DFT results

At the LAK with a full core hole on r²SCAN geometries level, an O atom (neighbours Ga at 1.83 Å (which has 4 O), Zn at 1.92 Å (4 O), Zn at 1.93 Å (4 O)) in amorphous InGaZnO4 generated with a cooling rate of 3 K/ps (defect-free, melt-quenched sample 1, broadened by 1 eV, energy scale aligned to the experimental peak of ZnO) (remark: not checked against measurements; a learned potential made the glass) shows an O K-edge absorption cross section at the 1st of 2 peaks of 1.20 Mb and a peak absorption cross section at the oxygen K edge (2nd peak out of 2) of 0.37 Mb.